Relaxed structures from a DFT study of Mn substituting for Al at the coincidence interface of Al-terminated θ-CuAl2(001) with N-terminated WC-type TaN(0001)

They can include metastable forms and reference structures, such as a clean host or a free molecule. Learned potentials proposed many of the starting structures, and made any amorphous part.

A periodic cell (Al69Cu35MnN60Ta45, net moment 3.7 μB), relaxed in r2SCAN with the first 48 atoms held:
210
Lattice="6.0007 6.0007 0 -12.0015 6.0007 0 1.5852 -1.3009 23.6396" pbc="T T T"
Al -7.888 7.92 0.048
Al -6.101 5.564 0.121
Cu -2.649 1.955 0.207
Cu -4.348 3.861 0.344
Cu -5.014 10.534 0.313
Cu 1.982 3.506 0.373
Ta 2.414 3.296 19.545
Ta -8.792 6.501 19.523
Ta 0.441 1.294 19.583
Ta -2.379 2.1 19.61
Ta -5.167 2.895 19.628
Ta -8.007 3.704 19.608
Ta -0.363 4.107 19.622
Ta 4.445 5.267 19.611
Ta -6.003 5.741 19.588
Ta 1.62 6.073 19.624
Ta -3.972 7.672 19.572
Ta -6.811 8.509 19.629
Ta -4.737 10.483 19.587
Ta -3.17 4.881 19.679
Ta -1.151 6.881 19.659
N 3.539 2.09 20.931
N -4.884 4.519 20.934
N -5.588 7.357 20.91
N 1.65 0.088 20.95
N -1.157 0.886 21.026
N -3.944 1.644 20.988
N 0.851 2.896 20.973
N -1.916 3.66 20.967
N 5.71 4.121 21.015
N 2.834 4.846 21.013
N -7.643 5.353 20.952
N 0.045 5.705 20.963
N -2.757 6.54 20.968
N -3.585 9.213 20.992
N -0.752 8.518 21.182
Al 0.135 -0.305 21.998
Al -0.708 2.571 22.012
Al -6.489 4.3 21.966
Al 3.184 6.413 22.008
Al -2.411 8.03 22.04
Al -5.239 8.851 21.987
Al 2.431 3.262 22.124
Cu -4.394 6.072 22.137
Al -8.789 6.513 22.086
Al 0.871 7.958 22.419
Cu -2.256 4.601 22.759
Al 0.235 5.35 22.809
Cu -0.267 2.597 0.24
Cu 0.591 7.694 0.609
Cu 4.343 4.397 0.696
Cu -1.965 4.687 0.664
Cu -8.523 5.178 0.705
Cu -5.391 7.986 0.739
Al -10.372 6.832 1.019
Al 2.303 5.916 1.398
Al -3.909 6.044 1.704
Al -3.267 8.942 1.652
Al -1.07 0.717 1.796
Al -1.295 6.955 2.044
Al 0.161 4.281 2.129
Al -5.963 3.786 2.221
Al -3.094 2.742 2.326
Al -7.167 6.746 2.304
Al -8.897 8.76 2.413
Al -5.967 9.897 2.426
Cu 0.815 1.936 3.041
Cu -8.104 4.626 3.12
Cu -2.123 4.859 3.119
Cu 0.848 7.589 3.147
Cu 3.918 4.87 3.212
Cu -5.08 7.711 3.181
Al -9.228 6.73 4.256
Al -1.162 2.751 4.361
Al -4.256 3.82 4.436
Al 5.928 5.795 4.419
Al -3.093 6.819 4.399
Al 2.898 6.779 4.415
Al -4.15 9.805 4.402
Al -6.093 5.676 4.492
Al -0.099 5.709 4.549
Al -7.263 8.676 4.548
Al -1.183 8.675 4.468
Al 1.805 3.871 4.571
Cu -8.189 4.796 5.526
Cu -2.165 4.777 5.517
Cu 0.847 1.78 5.592
Cu -5.141 7.791 5.556
Cu 3.902 4.795 5.703
Cu 0.845 7.721 5.661
Al -3.111 2.785 6.569
Al -1.19 0.874 6.72
Al -4.216 5.689 6.681
Al -10.203 5.824 6.693
Al -0.132 3.707 6.813
Al -6.214 3.814 6.761
Al -7.206 6.844 6.772
Al -1.257 6.759 6.807
Al -3.141 8.779 6.761
Al -6.188 9.775 6.797
Al 2.839 2.776 6.887
Al 1.942 5.615 6.886
Cu -2.124 4.67 7.99
Cu -8.286 4.8 7.974
Cu -5.094 7.779 7.972
Al 0.921 7.73 8.198
Cu -4.382 3.997 8.671
Al 0.466 1.487 8.888
Mn 4.325 5.323 8.899
Al -2.316 2.158 8.981
Al -8.86 6.897 9.03
Al -4.977 10.615 8.958
Al -6.157 5.745 9.075
Al -3.343 6.465 9.094
Cu -7.007 8.698 9.151
Cu -0.795 9.196 9.197
Cu 2.359 3.307 9.278
Cu -0.23 3.925 9.321
Cu 1.773 5.835 9.34
Cu -0.889 6.532 9.32
Cu -3.279 8.937 9.299
Al 4.007 3.724 11.19
Al -9.177 4.879 11.167
Al 5.961 5.736 11.201
Al -7.188 6.924 11.231
Al 0.519 7.23 11.248
Al -2.231 7.974 11.21
Al -5.164 8.907 11.174
Al 2.008 1.715 11.275
Al -0.83 2.554 11.295
Al -6.307 4.1 11.331
Al 1.234 4.47 11.278
Al -1.528 5.203 11.27
Al 3.175 6.521 11.265
Al -4.389 6.021 11.361
N -1.183 0.903 12.315
N -7.598 5.284 12.297
N -10.387 6.086 12.298
N -5.564 7.318 12.285
N -8.367 8.094 12.327
N -0.743 8.464 12.341
N -3.566 9.29 12.334
N -6.369 10.097 12.299
N 0.834 2.875 12.366
N -1.916 3.709 12.406
N -4.827 4.537 12.413
N 2.841 4.871 12.366
N 0.044 5.671 12.394
N -2.748 6.475 12.352
N 2.014 7.624 12.39
Ta 0.419 1.288 13.803
Ta -2.393 2.107 13.774
Ta -5.153 2.887 13.778
Ta 2.437 3.284 13.812
Ta -0.364 4.087 13.835
Ta -3.172 4.873 13.785
Ta 4.428 5.295 13.798
Ta -5.986 5.702 13.806
Ta 1.633 6.08 13.829
Ta -8.78 6.487 13.782
Ta -1.164 6.883 13.826
Ta -3.966 7.699 13.792
Ta -6.769 8.499 13.784
Ta -1.977 9.686 13.791
Ta -4.775 10.494 13.777
N 1.622 0.088 15.222
N -1.182 0.896 15.236
N -3.976 1.695 15.243
N 3.631 2.091 15.223
N 0.826 2.885 15.246
N -1.98 3.694 15.247
N 5.629 4.094 15.225
N -4.778 4.495 15.235
N 2.835 4.891 15.246
N -7.583 5.287 15.229
N -2.775 6.488 15.246
N -5.573 7.302 15.231
N -0.769 8.494 15.243
N -3.574 9.293 15.227
N 0.022 5.698 15.27
Ta 0.422 1.288 16.688
Ta -2.375 2.092 16.703
Ta -5.173 2.893 16.709
Ta 2.429 3.292 16.687
Ta -7.967 3.685 16.695
Ta -0.376 4.092 16.716
Ta -3.174 4.89 16.718
Ta 4.432 5.293 16.698
Ta -5.971 5.691 16.694
Ta 1.629 6.095 16.715
Ta -8.774 6.487 16.67
Ta -1.17 6.892 16.723
Ta -3.969 7.685 16.692
Ta -6.77 8.493 16.689
Ta -4.772 10.487 16.684
N 1.615 0.093 18.1
N -1.177 0.891 18.124
N -3.978 1.7 18.145
N 3.624 2.099 18.097
N 0.82 2.889 18.113
N 5.629 4.093 18.126
N 2.836 4.898 18.125
N -7.58 5.293 18.11
N -5.589 7.308 18.111
N -0.772 8.499 18.148
N -3.571 9.29 18.115
N -1.983 3.697 18.152
N -4.778 4.497 18.15
N 0.024 5.7 18.15
N -2.766 6.478 18.152

A periodic cell (Al69Cu35MnN60Ta45, net moment 3.4 μB), relaxed in r2SCAN with the first 48 atoms held:
210
Lattice="6.0007 6.0007 0 -12.0015 6.0007 0 1.5852 -1.3009 23.6396" pbc="T T T"
Al -7.888 7.92 0.048
Al -6.101 5.564 0.121
Cu -2.649 1.955 0.207
Cu -4.348 3.861 0.344
Cu -5.014 10.534 0.313
Cu 1.982 3.506 0.373
Ta 2.414 3.296 19.545
Ta -8.792 6.501 19.523
Ta 0.441 1.294 19.583
Ta -2.379 2.1 19.61
Ta -5.167 2.895 19.628
Ta -8.007 3.704 19.608
Ta -0.363 4.107 19.622
Ta 4.445 5.267 19.611
Ta -6.003 5.741 19.588
Ta 1.62 6.073 19.624
Ta -3.972 7.672 19.572
Ta -6.811 8.509 19.629
Ta -4.737 10.483 19.587
Ta -3.17 4.881 19.679
Ta -1.151 6.881 19.659
N 3.539 2.09 20.931
N -4.884 4.519 20.934
N -5.588 7.357 20.91
N 1.65 0.088 20.95
N -1.157 0.886 21.026
N -3.944 1.644 20.988
N 0.851 2.896 20.973
N -1.916 3.66 20.967
N 5.71 4.121 21.015
N 2.834 4.846 21.013
N -7.643 5.353 20.952
N 0.045 5.705 20.963
N -2.757 6.54 20.968
N -3.585 9.213 20.992
N -0.752 8.518 21.182
Al 0.135 -0.305 21.998
Al -0.708 2.571 22.012
Al -6.489 4.3 21.966
Al 3.184 6.413 22.008
Al -2.411 8.03 22.04
Al -5.239 8.851 21.987
Al 2.431 3.262 22.124
Cu -4.394 6.072 22.137
Al -8.789 6.513 22.086
Al 0.871 7.958 22.419
Cu -2.256 4.601 22.759
Al 0.235 5.35 22.809
Cu -0.271 2.608 0.239
Cu 0.579 7.7 0.613
Cu 4.33 4.403 0.694
Cu -1.973 4.696 0.673
Cu -8.521 5.174 0.699
Cu -5.394 7.991 0.732
Al -10.369 6.831 1.029
Al 2.283 5.923 1.399
Al -3.274 8.944 1.647
Al -3.917 6.048 1.704
Al -1.079 0.72 1.782
Al -1.302 6.949 2.05
Al 0.139 4.277 2.141
Al -5.969 3.803 2.227
Al -3.112 2.747 2.33
Al -7.178 6.752 2.3
Al -8.909 8.759 2.419
Al -5.991 9.891 2.422
Cu 0.795 1.935 3.042
Cu -8.118 4.633 3.108
Cu -2.147 4.864 3.141
Cu 3.9 4.877 3.201
Cu 0.824 7.614 3.167
Cu -5.085 7.714 3.166
Al -9.259 6.736 4.261
Al -1.188 2.759 4.363
Al 5.9 5.803 4.42
Al -3.111 6.831 4.413
Al 2.881 6.792 4.414
Al -4.16 9.82 4.378
Al -4.279 3.837 4.464
Al -6.116 5.698 4.486
Al -1.196 8.701 4.485
Al 1.776 3.87 4.572
Al -0.123 5.725 4.561
Al -7.294 8.667 4.568
Cu -8.216 4.818 5.515
Cu -2.198 4.793 5.545
Cu -5.153 7.821 5.539
Cu 0.812 1.783 5.603
Cu 3.869 4.804 5.68
Cu 0.822 7.753 5.678
Al -3.104 2.779 6.592
Al -4.267 5.736 6.708
Al -10.211 5.838 6.707
Al -3.136 8.799 6.731
Al -1.209 0.857 6.766
Al -0.163 3.716 6.804
Al -6.233 3.865 6.795
Al 1.883 5.624 6.849
Al -7.15 6.826 6.804
Al -1.268 6.776 6.825
Al -6.181 9.818 6.769
Al 2.825 2.755 6.878
Cu -2.123 4.694 8.018
Cu -8.291 4.786 7.964
Cu -5.065 7.881 7.963
Al 0.927 7.725 8.207
Cu -4.373 3.992 8.686
Al 0.508 1.496 8.892
Al 4.196 5.147 8.868
Al -4.946 10.603 8.945
Al -2.313 2.199 9.004
Al -8.789 6.878 9.027
Mn -6.097 5.769 9.079
Al -3.386 6.491 9.084
Cu -6.994 8.681 9.157
Cu -0.778 9.176 9.199
Cu 2.397 3.275 9.286
Cu -0.191 3.944 9.308
Cu 1.788 5.819 9.325
Cu -0.928 6.566 9.326
Cu -3.231 8.95 9.301
Al 4.014 3.686 11.234
Al -9.162 4.869 11.166
Al 5.986 5.74 11.191
Al -7.154 6.891 11.226
Al 0.52 7.227 11.245
Al -2.231 7.973 11.218
Al -5.148 8.898 11.165
Al 2.015 1.704 11.272
Al -0.821 2.546 11.283
Al -6.292 4.124 11.313
Al 1.248 4.464 11.273
Al -1.515 5.198 11.265
Al 3.173 6.546 11.259
Al -4.416 6.015 11.355
N -1.176 0.894 12.308
N -7.594 5.281 12.31
N -10.374 6.081 12.3
N -2.752 6.467 12.338
N -5.557 7.322 12.303
N -8.356 8.076 12.324
N -0.735 8.471 12.33
N -3.562 9.287 12.334
N -6.362 10.097 12.287
N 0.843 2.87 12.362
N -1.908 3.704 12.399
N -4.819 4.533 12.427
N 2.855 4.87 12.354
N 0.054 5.668 12.386
N 2.015 7.625 12.391
Ta 0.425 1.286 13.8
Ta -2.388 2.105 13.77
Ta -5.149 2.886 13.777
Ta 2.442 3.281 13.81
Ta -0.358 4.084 13.83
Ta -3.166 4.87 13.783
Ta 4.434 5.293 13.795
Ta -5.98 5.698 13.812
Ta 1.639 6.077 13.825
Ta -8.773 6.483 13.785
Ta -1.159 6.881 13.819
Ta -3.96 7.695 13.794
Ta -6.762 8.496 13.785
Ta -1.971 9.683 13.791
Ta -4.769 10.491 13.776
N 1.626 0.086 15.222
N -1.178 0.894 15.234
N -3.972 1.693 15.241
N 3.636 2.089 15.223
N 0.83 2.884 15.243
N -1.975 3.692 15.244
N 5.633 4.093 15.225
N -4.772 4.493 15.237
N 2.839 4.89 15.244
N -7.579 5.285 15.232
N -2.77 6.486 15.244
N -5.568 7.301 15.233
N -0.765 8.492 15.241
N -3.57 9.291 15.227
N 0.027 5.696 15.266
Ta 0.425 1.287 16.687
Ta -2.372 2.091 16.701
Ta -5.171 2.891 16.709
Ta 2.432 3.291 16.686
Ta -7.964 3.683 16.695
Ta -0.373 4.091 16.714
Ta -3.171 4.889 16.717
Ta 4.435 5.292 16.697
Ta -5.969 5.69 16.696
Ta 1.631 6.094 16.713
Ta -8.771 6.486 16.671
Ta -1.168 6.89 16.72
Ta -3.965 7.683 16.693
Ta -6.767 8.492 16.69
Ta -4.769 10.486 16.684
N 1.616 0.092 18.1
N -1.175 0.89 18.123
N -3.976 1.699 18.145
N 3.625 2.099 18.097
N 0.822 2.889 18.111
N 5.63 4.093 18.126
N 2.837 4.897 18.124
N -7.579 5.292 18.11
N 0.026 5.699 18.149
N -5.588 7.307 18.111
N -0.771 8.498 18.147
N -3.57 9.29 18.115
N -1.981 3.696 18.151
N -4.776 4.496 18.151
N -2.764 6.477 18.151

A periodic cell (Al69Cu35MnN60Ta45, net moment 3.6 μB), relaxed in r2SCAN with the first 48 atoms held:
210
Lattice="6.0007 6.0007 0 -12.0015 6.0007 0 1.5852 -1.3009 23.6396" pbc="T T T"
Al -7.888 7.92 0.048
Al -6.101 5.564 0.121
Cu -2.649 1.955 0.207
Cu -4.348 3.861 0.344
Cu -5.014 10.534 0.313
Cu 1.982 3.506 0.373
Ta 2.414 3.296 19.545
Ta -8.792 6.501 19.523
Ta 0.441 1.294 19.583
Ta -2.379 2.1 19.61
Ta -5.167 2.895 19.628
Ta -8.007 3.704 19.608
Ta -0.363 4.107 19.622
Ta 4.445 5.267 19.611
Ta -6.003 5.741 19.588
Ta 1.62 6.073 19.624
Ta -3.972 7.672 19.572
Ta -6.811 8.509 19.629
Ta -4.737 10.483 19.587
Ta -3.17 4.881 19.679
Ta -1.151 6.881 19.659
N 3.539 2.09 20.931
N -4.884 4.519 20.934
N -5.588 7.357 20.91
N 1.65 0.088 20.95
N -1.157 0.886 21.026
N -3.944 1.644 20.988
N 0.851 2.896 20.973
N -1.916 3.66 20.967
N 5.71 4.121 21.015
N 2.834 4.846 21.013
N -7.643 5.353 20.952
N 0.045 5.705 20.963
N -2.757 6.54 20.968
N -3.585 9.213 20.992
N -0.752 8.518 21.182
Al 0.135 -0.305 21.998
Al -0.708 2.571 22.012
Al -6.489 4.3 21.966
Al 3.184 6.413 22.008
Al -2.411 8.03 22.04
Al -5.239 8.851 21.987
Al 2.431 3.262 22.124
Cu -4.394 6.072 22.137
Al -8.789 6.513 22.086
Al 0.871 7.958 22.419
Cu -2.256 4.601 22.759
Al 0.235 5.35 22.809
Cu -0.268 2.603 0.235
Cu 0.582 7.698 0.606
Cu 4.338 4.396 0.695
Cu -1.966 4.687 0.666
Cu -8.521 5.166 0.704
Cu -5.387 7.983 0.738
Al -10.366 6.831 1.017
Al 2.297 5.92 1.39
Al -3.914 6.036 1.708
Al -3.269 8.936 1.665
Al -1.067 0.71 1.774
Al -1.295 6.944 2.044
Al 0.157 4.276 2.134
Al -5.961 3.792 2.225
Al -3.1 2.743 2.324
Al -7.171 6.742 2.302
Al -8.897 8.751 2.412
Al -5.974 9.884 2.421
Cu 0.809 1.926 3.036
Cu -8.106 4.625 3.123
Cu -2.127 4.854 3.127
Cu 0.844 7.588 3.146
Cu 3.916 4.868 3.196
Cu -5.084 7.702 3.182
Al -9.239 6.728 4.26
Al -1.169 2.745 4.35
Al -4.256 3.815 4.45
Al 5.92 5.788 4.415
Al -3.097 6.816 4.401
Al 2.898 6.778 4.404
Al -4.149 9.798 4.393
Al -6.096 5.674 4.494
Al -0.104 5.71 4.549
Al -1.185 8.675 4.471
Al 1.793 3.862 4.557
Al -7.268 8.666 4.551
Cu -8.198 4.799 5.528
Cu -2.168 4.774 5.528
Cu 0.829 1.769 5.59
Cu -5.142 7.789 5.559
Cu 3.889 4.792 5.676
Cu 0.842 7.73 5.662
Al -3.087 2.766 6.583
Al -4.216 5.706 6.687
Al -10.207 5.827 6.708
Al -1.189 0.848 6.755
Al -0.141 3.709 6.783
Al -6.212 3.823 6.759
Al 1.892 5.615 6.831
Al -7.204 6.85 6.773
Al -1.256 6.768 6.816
Al -3.138 8.783 6.756
Al -6.177 9.791 6.786
Al 2.829 2.75 6.861
Cu -2.115 4.681 8.002
Cu -8.267 4.802 7.974
Cu -5.094 7.807 7.985
Al 0.931 7.74 8.199
Cu -4.381 4.022 8.654
Al 0.483 1.484 8.91
Al 4.209 5.166 8.874
Al -2.323 2.174 9.009
Al -8.846 6.897 9.024
Al -4.939 10.603 8.954
Al -6.151 5.758 9.078
Al -3.347 6.468 9.1
Cu -6.764 3.205 9.201
Cu -7.008 8.726 9.167
Cu 2.37 3.305 9.251
Cu -0.189 3.936 9.274
Cu 1.813 5.844 9.298
Cu -0.884 6.54 9.329
Cu -3.233 8.931 9.29
Al 4.01 3.702 11.237
Al -9.174 4.875 11.172
Al 5.985 5.742 11.202
Al -7.184 6.919 11.233
Al -2.235 7.979 11.221
Al -5.16 8.907 11.172
Al 1.994 1.707 11.274
Al -0.81 2.542 11.288
Al -6.306 4.1 11.335
Mn 1.247 4.459 11.259
Al -1.517 5.22 11.278
Al 3.179 6.532 11.276
Al 0.503 7.23 11.257
Al -4.387 6.021 11.365
N -1.179 0.896 12.319
N -7.596 5.284 12.299
N -10.376 6.076 12.309
N -5.563 7.319 12.286
N -8.37 8.086 12.325
N -0.748 8.474 12.35
N -3.565 9.287 12.332
N -6.359 10.098 12.299
N 0.823 2.817 12.392
N -1.908 3.71 12.387
N -4.827 4.539 12.416
N 2.904 4.886 12.377
N 0.003 5.718 12.424
N -2.756 6.48 12.359
N 2.01 7.625 12.382
Ta 0.422 1.279 13.81
Ta -2.393 2.109 13.768
Ta -5.152 2.889 13.78
Ta 2.434 3.286 13.799
Ta -0.358 4.089 13.819
Ta -3.171 4.872 13.784
Ta 4.438 5.295 13.805
Ta -5.985 5.702 13.809
Ta 1.632 6.076 13.815
Ta -8.777 6.485 13.786
Ta -1.17 6.89 13.832
Ta -3.968 7.698 13.796
Ta -6.766 8.498 13.786
Ta -1.976 9.688 13.796
Ta -4.77 10.49 13.782
N 1.626 0.085 15.227
N -1.183 0.897 15.241
N -3.975 1.694 15.239
N 3.63 2.093 15.223
N 0.827 2.885 15.242
N -1.977 3.694 15.242
N 5.631 4.091 15.23
N -4.776 4.495 15.236
N 2.836 4.891 15.242
N -7.581 5.288 15.233
N -5.572 7.302 15.234
N -0.768 8.497 15.248
N -3.572 9.292 15.231
N 0.023 5.698 15.266
N -2.777 6.487 15.251
Ta 0.423 1.289 16.69
Ta -2.374 2.092 16.701
Ta -5.172 2.892 16.709
Ta 2.429 3.292 16.683
Ta -7.966 3.684 16.698
Ta -0.375 4.092 16.711
Ta -3.173 4.889 16.717
Ta 4.432 5.293 16.699
Ta -5.971 5.691 16.696
Ta 1.629 6.095 16.711
Ta -8.773 6.488 16.672
Ta -1.17 6.891 16.724
Ta -3.968 7.684 16.695
Ta -6.77 8.493 16.691
Ta -4.771 10.487 16.687
N 1.616 0.093 18.101
N -1.177 0.891 18.124
N -3.977 1.699 18.145
N 3.624 2.1 18.097
N 0.821 2.89 18.112
N 5.629 4.093 18.128
N 2.835 4.898 18.124
N -7.579 5.293 18.111
N 0.025 5.7 18.149
N -5.589 7.308 18.112
N -0.772 8.499 18.149
N -3.57 9.29 18.116
N -1.982 3.696 18.151
N -4.777 4.497 18.151
N -2.765 6.477 18.152

A slab (Al69Cu35MnN60Ta45, net moment 2.1 μB), relaxed in r2SCAN with the first 48 atoms held:
210
Lattice="6.0007 6.0007 0 -12.0015 6.0007 0 0 0 35.67" pbc="T T F"
Ta 0.441 1.294 13.439
Ta 2.414 3.296 13.401
Ta -6.003 5.741 13.444
Ta -8.792 6.501 13.379
Ta -3.972 7.672 13.428
Ta -4.737 10.483 13.443
Ta -2.379 2.1 13.466
Ta -5.167 2.895 13.484
Ta -0.363 4.107 13.478
Ta -3.17 4.881 13.535
Ta 4.445 5.267 13.467
Ta 1.62 6.073 13.479
Ta -1.151 6.881 13.515
Ta -6.811 8.509 13.485
Ta -2.006 9.705 13.464
N 0.851 2.896 14.829
N -1.916 3.66 14.823
N -4.884 4.519 14.79
N -7.643 5.353 14.808
N 0.045 5.705 14.819
N -10.351 6.089 14.806
N -2.757 6.54 14.824
N -5.588 7.357 14.766
N 2.057 7.645 14.844
N -8.462 8.091 14.787
N -3.585 9.213 14.848
N -1.157 0.886 14.882
N 2.834 4.846 14.869
N -6.291 10.122 14.871
N -0.752 8.518 15.038
Al -6.489 4.3 15.822
Al -5.239 8.851 15.843
Al -0.708 2.571 15.868
Al 3.184 6.413 15.864
Al -8.789 6.513 15.942
Al -2.411 8.03 15.896
Al -5.866 11.696 15.854
Al 2.431 3.262 15.98
Cu -4.394 6.072 15.993
Al 0.871 7.958 16.275
Cu -2.256 4.601 16.615
Al 0.235 5.35 16.665
Al -6.303 6.619 17.544
Al -4.516 4.263 17.617
Cu -1.063 0.654 17.703
Cu -2.762 2.56 17.84
Cu -3.429 9.233 17.809
Cu -8.434 8.206 17.868
N -1.25 0.968 6.515
N 0.751 2.969 6.51
N -2.046 3.766 6.535
N -4.841 4.563 6.535
N 2.753 4.971 6.513
N -7.643 5.363 6.508
N -0.045 5.766 6.534
N -10.449 6.167 6.499
N -2.842 6.562 6.536
N -5.645 7.365 6.512
N 1.956 7.767 6.533
N -8.447 8.169 6.498
N -0.841 8.562 6.533
N -3.644 9.365 6.512
N -6.45 10.17 6.506
Ta 0.403 1.316 7.564
Ta -2.394 2.114 7.592
Ta -5.192 2.912 7.6
Ta 2.405 3.317 7.561
Ta -0.393 4.114 7.589
Ta -3.191 4.912 7.605
Ta 4.405 5.317 7.573
Ta -5.994 5.714 7.578
Ta 1.607 6.115 7.591
Ta -8.796 6.516 7.553
Ta -1.191 6.912 7.602
Ta -3.994 7.715 7.578
Ta -6.795 8.516 7.566
Ta -1.992 9.714 7.578
Ta -4.796 10.516 7.564
N -1.177 0.893 9.141
N 0.822 2.896 9.135
N 2.827 4.899 9.139
N -7.568 5.285 9.136
N -10.376 6.09 9.124
N -5.57 7.291 9.14
N -8.372 8.095 9.124
N -3.567 9.287 9.14
N -6.373 10.092 9.134
N -1.975 3.694 9.162
N -4.768 4.488 9.163
N 0.027 5.695 9.161
N -2.765 6.486 9.165
N 2.027 7.694 9.161
N -0.768 8.487 9.162
Ta 0.423 1.292 10.541
Ta 2.426 3.294 10.534
Ta -8.774 6.49 10.524
Ta -6.774 8.494 10.546
Ta -4.773 10.489 10.542
Ta -2.374 2.093 10.57
Ta -5.172 2.892 10.581
Ta -0.375 4.093 10.568
Ta -3.172 4.889 10.588
Ta 4.429 5.293 10.554
Ta -5.972 5.692 10.555
Ta 1.628 6.094 10.569
Ta -1.17 6.891 10.585
Ta -3.97 7.686 10.554
Ta -1.968 9.687 10.557
N -1.175 0.89 11.993
N 0.82 2.891 11.978
N -1.98 3.698 12.025
N -4.779 4.498 12.026
N 2.835 4.899 11.992
N -7.58 5.293 11.98
N 0.025 5.701 12.019
N -10.387 6.095 11.968
N -2.763 6.479 12.026
N -5.59 7.309 11.982
N 2.022 7.7 12.018
N -8.379 8.103 11.964
N -0.774 8.499 12.023
N -3.571 9.29 11.986
N -6.373 10.095 11.997
Cu -10.69 7.273 17.696
Cu 2.144 6.404 18.059
Cu -0.388 3.382 18.165
Cu -6.931 3.857 18.229
Cu -6.059 9.083 18.214
Cu -3.805 6.688 18.258
Al -8.801 5.529 18.544
Al 3.859 4.604 18.906
Al -2.339 4.738 19.219
Al -1.689 7.639 19.226
Al -5.493 11.417 19.342
Al 0.297 5.629 19.502
Al 1.733 2.879 19.614
Al -4.469 2.512 19.668
Al -1.462 1.48 19.804
Al -5.588 5.434 19.825
Al -7.339 7.432 19.925
Al -4.334 8.621 19.951
Cu 2.439 6.357 20.538
Cu -0.536 3.569 20.626
Cu -9.594 6.566 20.645
Cu -6.548 3.346 20.705
Cu -3.5 6.397 20.728
Cu -6.489 9.531 20.734
Al 4.497 5.506 21.781
Al 0.419 1.447 21.884
Al -2.656 2.568 21.885
Al 1.487 4.447 21.888
Al -7.604 5.417 21.858
Al -1.493 5.526 21.91
Al 0.408 7.382 21.929
Al -4.518 4.37 22.023
Al -5.619 7.355 22.03
Al -8.644 8.524 22.05
Al -2.552 8.454 21.983
Al -4.494 10.45 21.992
Cu -0.545 3.482 23.033
Cu 2.438 6.478 23.034
Cu -6.556 3.409 23.162
Cu -9.609 6.439 23.221
Cu -3.522 6.446 23.152
Cu -6.554 9.464 23.238
Al -1.623 1.565 24.075
Al 3.326 4.457 24.05
Al 0.442 5.452 24.139
Al -8.58 4.299 24.209
Al -2.575 4.391 24.216
Al -5.821 11.62 24.199
Al -4.534 2.457 24.278
Al 1.44 2.526 24.316
Al -5.554 5.448 24.317
Al -7.512 7.369 24.313
Al -4.52 8.468 24.285
Al -1.492 7.346 24.422
Cu -6.529 3.339 25.623
Cu -0.463 3.511 25.579
Cu -3.594 6.5 25.597
Al -9.743 6.188 25.709
Al -6.744 9.688 25.838
Al 2.518 6.417 25.866
Cu -2.837 2.766 26.174
Cu 2.554 4.023 26.341
Cu -5.764 7.335 26.273
Al -7.363 5.475 26.381
Al -0.857 1.064 26.47
Cu 0.234 5.817 26.521
Al -2.037 5.091 26.791
Al -3.573 9.431 26.772
Cu 1.297 2.03 26.898
Al -4.683 4.527 26.947
Cu -1.75 7.628 26.987
Cu -8.107 7.857 26.981
Cu 0.965 8.023 27.361
Mn -5.364 11.203 27.392
Al -0.169 3.707 28.148
Al -6.888 3.556 28.24
Al 4.281 5.053 28.167
Al -3.808 6.807 28.187
Al -5.952 8.911 28.321
Al -9.302 6.151 28.436
Al 1.76 5.701 28.545
Al -2.634 1.919 28.62
Al -6.524 6.29 28.744
Al 2.53 3.031 28.853
Al -0.831 6.376 28.924
Al 0.149 1.129 29.009
Al -2.774 4.479 29.325
